Computed values

With r²SCAN+rVV10, we obtain for AlWO4(20-1) on cubic CdS(110) a work of separation of 0.361 J/m², a shortest distance across of 2.38 Å and an interface dipole of -0.372 eV.

Calculations on NiGe deposited on InP(001) with r²SCAN with HSE06 band edges (remark: this method failed a lab check: a barrier's change between two contacts on one III–V crystal; this method failed a lab check: a barrier's change between two nitrides or other such compounds on Si or Ge) yield an electron barrier of 0.296 eV and a hole barrier of 1.04 eV.

With r²SCAN+rVV10, we obtain for Cu3GeTe4 (I-42m) a net moment of 0.0 μB per atom.

Calculations on Pt deposited on GaP(001) with r²SCAN with HSE06 band edges (remark: this method failed a lab check: a barrier's change between two contacts on one III–V crystal; this method failed a lab check: a barrier's change between two nitrides or other such compounds on Si or Ge) yield an electron barrier of 1.29 eV and a hole barrier of 0.939 eV. Measurements on Pt on GaP find a Schottky barrier for electrons of 1.45 eV (298 K, chemically prepared surface, photoresponse) and a Schottky barrier for holes of 0.84 eV ((110) face, laterally homogeneous, image-force corrected, I/V).